Calculated properties

According to PBEsol, the (010) surface of CoCrP2 [P21/m] (7.7 Å film) has a net magnetization of 0.23 μB per atom.
At the TASK level, GdKTe2 [R-3m, No. 166] shows a net magnetization of 1.75 μB per atom.
According to rVV10, an isolated sheet of ReLi2Br6 [P-31m, No. 162] (1 layer thick) (remark: not the ground state) has a net magnetization of 0.33 μB per atom.
According to HSE06, a thin (100)-oriented layer of Hf3Si (~11 Å thick, outermost Hf replaced by Ti) has a net magnetization of 0.05 μB per atom.
According to sX-LDA, the (100) surface of Cs4RhO4 [I4/m] (12.9 Å film) (remark: not the ground state) has a net magnetization of 0.33 μB per atom.
According to PBEsol, Ni6MnTiSc4 [P-3m1, No. 164] has a net magnetization of 0.25 μB per atom.
At the HSE06 level, the (010) CrTi5N6 surface [C2/m, No. 12] (4.4 Å slab) (remark: not the ground state) shows a net magnetization of 0.03 μB per atom.
At the HSE06 level, MnHf6As2 [P-62m, No. 189] shows a net magnetization of 0.31 μB per atom.